First-principles data

Crystal; Space group; System; Method; Remark; Result
gas-phase ion-pair formation e⁻ + TaO(OMe)2 → Ta(OMe)2⁺ + O⁻ + e⁻; -; -; r²SCAN-D4//ωB97X-D3(BJ); "not checked against measurements; a ground state's spin is unsure"; thermodynamic threshold energy at 0 K 12.89 eV
t-phase HfO2 (P42/nmc) with 12.5% Al (cation-site basis) and 3.12% compensating O vacancies (O-site basis); -; coherent with the (001) plane of the polar phase at -2% biaxial strain, in its own most stable orientation, one SQS supercell (Hf28Al4O62); DFT (LDA); "not checked against measurements; the tetragonal cell is distorted, and is tetragonal only on average"; mean high-frequency relative permittivity 4.88
monoclinic zirconium oxide; P2_1/c; (Ge(Zr) + v(O)) complex, charge state 0, at the O site coordinated by 3 Zr at 2.05–2.16 Å; DFT (r2SCAN); such values missed their lab check, which had only other elements; "Zr 3d XPS binding energy shift from the pristine host (initial-state approximation, one atom 2.6 Å away from the defect center) 0.06 eV; Zr 3d XPS binding energy shift from the pristine host (initial-state approximation, one atom 3.1 Å away from the defect center) 0.27 eV; Zr 3d XPS binding energy shift from the pristine host (initial-state approximation, one atom 3.9 Å away from the defect center) -0.04 eV; Zr 3d XPS binding energy shift from the pristine host (initial-state approximation, one atom 4.3 Å away from the defect center) -0.26 eV"
am-SiO2 with a surface OH concentration of 4.1 per nm²; -; "C atom (in C12H31MoN4; bonded to N and 3 C; one of 2 alike) of reacted Mo(NtBu)2(NMe2)2 (turned into C12H31MoN4 (with H from the slab, on O)), coverage 0.34 × 10¹⁴ cm⁻²"; r²SCAN ΔSCF on r²SCAN+rVV10 geometries; "its lab check passed, but had no case like this; one small patch, and a learned potential made the glass; the surface is metastable, as it has a lower form; other products may be lower"; C 1s BE (vs. E_vac of the adsorbate-free surface, one-point calibration to experiment) 291.01 eV